DFT results

When interstitial H in amorphous InGaZnO4 (charge -1, as a hydroxyl whose O is bonded to Ga at 1.89 Å, In at 2.25 Å, with the next O 1.77 Å from H) is calculated with DFT (r2SCAN) (remark: a learned potential made the glass; this method's wavenumbers just missed their lab check), the harmonic wavenumber of the O–H stretching mode is 3300 cm^-1, the length of the O–H bond is 0.987 Å and the Bader charge of the hydrogen atom is 0.63 e.
We ran DFT (r2SCAN) on hydrogen interstitial (H_i) in amorphous In-Zn oxide with In:Zn = 1:1 (charge -1, as a hydroxyl whose O is bonded to Zn at 2.02 Å, In at 2.19 Å, with the next O 1.67 Å from H) (remark: a learned potential made the glass; this method's wavenumbers just missed their lab check) and found that its harmonic wavenumber of the O–H stretching mode is 3095 cm^-1, its length of the O–H bond is 0.993 Å and its Bader charge of the hydrogen atom is 0.60 e.
When hydrogen interstitial (H_i) in a-In-Ga-Zn-O with In:Ga:Zn = 1:3:6 (charge -1, as a hydroxyl whose O is bonded to Zn at 1.95 Å, Zn at 2.00 Å, Zn at 2.33 Å, with the next O 2.01 Å from H) is calculated with DFT (r2SCAN) (remark: a learned potential made the glass; this method's wavenumbers just missed their lab check), the harmonic wavenumber of the O–H stretching mode is 3521 cm^-1, the length of the O–H bond is 0.976 Å and the Bader charge of the hydrogen atom is 0.59 e.
When hydrogen interstitial (H_i) in amorphous In-Ga oxide with In:Ga = 1:5 (charge -1, as a hydroxyl whose O is bonded to Ga at 1.87 Å, Ga at 2.14 Å, with the next O 2.04 Å from H) is calculated with DFT (r2SCAN) (remark: a learned potential made the glass; this method's wavenumbers just missed their lab check), the harmonic wavenumber of the O–H stretching mode is 3656 cm^-1, the length of the O–H bond is 0.971 Å and the Bader charge of the hydrogen atom is 0.60 e.
We ran DFT (r2SCAN) on hydrogen interstitial (H_i) in amorphous In-Zn oxide with In:Zn = 2:1 (charge +1, as a hydroxyl whose O is bonded to In at 2.18 Å, In at 2.30 Å, In at 2.63 Å, with the next O 2.14 Å from H) (remark: a learned potential made the glass; this method's wavenumbers just missed their lab check) and found that its harmonic wavenumber of the O–H stretching mode is 3513 cm^-1, its length of the O–H bond is 0.978 Å and its Bader charge of the hydrogen atom is 0.60 e.
We ran DFT (r2SCAN) on hydrogen interstitial (H_i) in a-In-Ga-Zn-O with In:Ga:Zn = 2:1:3 (charge +1, as a hydroxyl whose O is bonded to Zn at 1.99 Å, Zn at 2.13 Å, Zn at 2.16 Å, with the next O 1.83 Å from H) (remark: a learned potential made the glass; this method's wavenumbers just missed their lab check) and found that its harmonic wavenumber of the O–H stretching mode is 3308 cm^-1, its length of the O–H bond is 0.987 Å and its Bader charge of the hydrogen atom is 0.59 e.
We ran DFT (r2SCAN) on hydrogen interstitial (H_i) in amorphous In-Ga oxide with In:Ga = 3:1 (charge +1, as a hydroxyl whose O is bonded to In at 2.19 Å, In at 2.29 Å, In at 2.33 Å, with the next O 1.8 Å from H) (remark: a learned potential made the glass; this method's wavenumbers just missed their lab check) and found that its harmonic wavenumber of the O–H stretching mode is 3188 cm^-1, its length of the O–H bond is 0.992 Å and its Bader charge of the hydrogen atom is 0.62 e.
We ran DFT (r2SCAN) on hydrogen interstitial (H_i) in a-In-Ga-Zn-O with In:Ga:Zn = 3:2:1 (charge -1, as a hydroxyl whose O is bonded to In at 2.10 Å, Zn at 2.17 Å, In at 2.41 Å, with the next O 1.93 Å from H) (remark: a learned potential made the glass; this method's wavenumbers just missed their lab check) and found that its harmonic wavenumber of the O–H stretching mode is 3491 cm^-1, its length of the O–H bond is 0.979 Å and its Bader charge of the hydrogen atom is 0.60 e.
We ran DFT (r2SCAN) on hydrogen interstitial (H_i) in a-In-Ga-Zn-O with In:Ga:Zn = 1:1:4 (charge +1, as a hydroxyl whose O is bonded to Zn at 1.97 Å, Zn at 1.97 Å, In at 2.30 Å, with the next O 1.54 Å from H) (remark: a learned potential made the glass; this method's wavenumbers just missed their lab check) and found that its harmonic wavenumber of the O–H stretching mode is 2774 cm^-1, its length of the O–H bond is 1.012 Å and its Bader charge of the hydrogen atom is 0.63 e.
When interstitial H in amorphous Ga-Zn oxide (Ga:Zn = 1:2) (charge -1, as a hydroxyl whose O is bonded to Zn at 2.05 Å, Ga at 2.19 Å, Zn at 2.19 Å, with the next O 2.51 Å from H) is calculated with DFT (r2SCAN) (remark: a learned potential made the glass; this method's wavenumbers just missed their lab check), the harmonic wavenumber of the O–H stretching mode is 3691 cm^-1, the length of the O–H bond is 0.968 Å and the Bader charge of the hydrogen atom is 0.55 e.
When interstitial H in amorphous In-Ga-Zn oxide (In:Ga:Zn = 1:1:2) (charge +1, as a hydroxyl whose O is bonded to Zn at 1.93 Å, Zn at 2.05 Å, Zn at 2.06 Å, with the next O 1.81 Å from H) is calculated with DFT (r2SCAN) (remark: a learned potential made the glass; this method's wavenumbers just missed their lab check), the harmonic wavenumber of the O–H stretching mode is 3342 cm^-1, the length of the O–H bond is 0.984 Å and the Bader charge of the hydrogen atom is 0.61 e.
When hydrogen interstitial (H_i) in a-In-Ga-Zn-O with In:Ga:Zn = 2:1:1 (charge +1, as a hydroxyl whose O is bonded to In at 2.08 Å, In at 2.29 Å, In at 2.51 Å, with the next O 1.8 Å from H) is calculated with DFT (r2SCAN) (remark: a learned potential made the glass; this method's wavenumbers just missed their lab check), the harmonic wavenumber of the O–H stretching mode is 3370 cm^-1, the length of the O–H bond is 0.982 Å and the Bader charge of the hydrogen atom is 0.60 e.
We ran DFT (r2SCAN) on interstitial H in amorphous Ga-Zn oxide (Ga:Zn = 1:1) (charge +1, as a hydroxyl whose O is bonded to Zn at 1.96 Å, Zn at 2.04 Å, Zn at 2.12 Å, with the next O 1.9 Å from H) (remark: a learned potential made the glass; this method's wavenumbers just missed their lab check) and found that its harmonic wavenumber of the O–H stretching mode is 3467 cm^-1, its length of the O–H bond is 0.979 Å and its Bader charge of the hydrogen atom is 0.60 e.
When interstitial H in amorphous Ga-Zn oxide (Ga:Zn = 2:1) (charge +1, as a hydroxyl whose O is bonded to Ga at 1.88 Å, Zn at 1.90 Å, with the next O 1.62 Å from H) is calculated with DFT (r2SCAN) (remark: a learned potential made the glass; this method's wavenumbers just missed their lab check), the harmonic wavenumber of the O–H stretching mode is 3179 cm^-1, the length of the O–H bond is 0.989 Å and the Bader charge of the hydrogen atom is 0.64 e.
We ran DFT (r2SCAN) on hydrogen interstitial (H_i) in amorphous In-Zn oxide with In:Zn = 1:5 (charge -1, as a hydroxyl whose O is bonded to Zn at 1.98 Å, Zn at 2.02 Å, Zn at 2.34 Å, with the next O 1.6 Å from H) (remark: a learned potential made the glass; this method's wavenumbers just missed their lab check) and found that its harmonic wavenumber of the O–H stretching mode is 2952 cm^-1, its length of the O–H bond is 1.002 Å and its Bader charge of the hydrogen atom is 0.62 e.
We ran DFT (r2SCAN) on hydrogen interstitial (H_i) in amorphous Ga-Zn oxide with Ga:Zn = 5:1 (charge +1, as a hydroxyl whose O is bonded to Ga at 1.89 Å, Zn at 2.02 Å, Zn at 2.20 Å, with the next O 1.56 Å from H) (remark: a learned potential made the glass; this method's wavenumbers just missed their lab check) and found that its harmonic wavenumber of the O–H stretching mode is 2878 cm^-1, its length of the O–H bond is 1.007 Å and its Bader charge of the hydrogen atom is 0.63 e.
We ran DFT (r2SCAN) on hydrogen interstitial (H_i) in a-In-Ga-Zn-O with In:Ga:Zn = 2:2:1 (charge -1, as a hydroxyl whose O is bonded to Ga at 2.06 Å, Zn at 2.09 Å, Zn at 2.10 Å, with the next O 1.74 Å from H) (remark: a learned potential made the glass; this method's wavenumbers just missed their lab check) and found that its harmonic wavenumber of the O–H stretching mode is 3212 cm^-1, its length of the O–H bond is 0.992 Å and its Bader charge of the hydrogen atom is 0.62 e.
We ran DFT (r2SCAN) on hydrogen interstitial (H_i) in amorphous In-Zn oxide with In:Zn = 1:3 (charge -1, as a hydroxyl whose O is bonded to Zn at 1.96 Å, In at 2.13 Å, with the next O 2.13 Å from H) (remark: a learned potential made the glass; this method's wavenumbers just missed their lab check) and found that its harmonic wavenumber of the O–H stretching mode is 3698 cm^-1, its length of the O–H bond is 0.966 Å and its Bader charge of the hydrogen atom is 0.56 e.
When hydrogen interstitial (H_i) in a-In-Ga-Zn-O with In:Ga:Zn = 5:1:3 (charge -1, as a hydroxyl whose O is bonded to Zn at 2.04 Å, In at 2.13 Å, In at 2.47 Å, with the next O 1.72 Å from H) is calculated with DFT (r2SCAN) (remark: a learned potential made the glass; this method's wavenumbers just missed their lab check), the harmonic wavenumber of the O–H stretching mode is 3332 cm^-1, the length of the O–H bond is 0.985 Å and the Bader charge of the hydrogen atom is 0.60 e.
When hydrogen interstitial (H_i) in a-In-Ga-Zn-O with In:Ga:Zn = 4:1:1 (charge +1, as a hydroxyl whose O is bonded to In at 2.11 Å, In at 2.29 Å, In at 2.38 Å, with the next O 1.73 Å from H) is calculated with DFT (r2SCAN) (remark: a learned potential made the glass; this method's wavenumbers just missed their lab check), the harmonic wavenumber of the O–H stretching mode is 3405 cm^-1, the length of the O–H bond is 0.980 Å and the Bader charge of the hydrogen atom is 0.61 e.
We ran DFT (r2SCAN) on hydrogen interstitial (H_i) in a-In-Ga-Zn-O with In:Ga:Zn = 1:3:2 (charge +1, as a hydroxyl whose O is bonded to Ga at 1.87 Å, In at 2.20 Å, with the next O 2.15 Å from H) (remark: a learned potential made the glass; this method's wavenumbers just missed their lab check) and found that its harmonic wavenumber of the O–H stretching mode is 3565 cm^-1, its length of the O–H bond is 0.975 Å and its Bader charge of the hydrogen atom is 0.61 e.
When interstitial H in amorphous In-Ga-Zn oxide (In:Ga:Zn = 3:1:1) (charge +1, as a hydroxyl whose O is bonded to Zn at 1.98 Å, In at 2.10 Å, with the next O 2.11 Å from H) is calculated with DFT (r2SCAN) (remark: a learned potential made the glass; this method's wavenumbers just missed their lab check), the harmonic wavenumber of the O–H stretching mode is 3616 cm^-1, the length of the O–H bond is 0.973 Å and the Bader charge of the hydrogen atom is 0.60 e.